Calculated properties

SrRhO3 in No. 62, point defect V_O^{0} by r2SCAN → net magnetic moment of the vacancy supercell relative to the pristine supercell -0.01 Bohr magnetons
Bi2GeO5 in No. 36, point defect V_O^{0} by r2SCAN → net magnetic moment of the vacancy supercell relative to the pristine supercell 0.00 Bohr magnetons